Calculations on an O atom (neighbours Ga at 1.83 Å (which has 4 O), Zn at 1.93 Å (3 O), In at 2.07 Å (5 O); 3.49 Å from the defect) at an O vacancy holding one H (charge 0; as H on metal; the missing O was bonded to 1 In, 1 Ga and 2 Zn; nearest metals Zn at 1.7 Å, Zn at 1.9 Å, Ga at 2.2 Å, In at 2.3 Å and Zn at 2.8 Å) in amorphous multicomponent oxide with In, Ga and Zn cations in a mole ratio of 1:3:6 with DFT (r2SCAN) (remark: not checked against measurements; a learned potential made the glass; it may ionize in a larger cell; this form is never the stable one in HSE06) yield an isotropic ¹⁷O hyperfine coupling of -27.7 MHz, a principal ¹⁷O hyperfine value (smallest in size) of -21.4 MHz, a principal ¹⁷O hyperfine value (middle in size) of -21.6 MHz and a principal ¹⁷O hyperfine value (largest in size) of -40.0 MHz.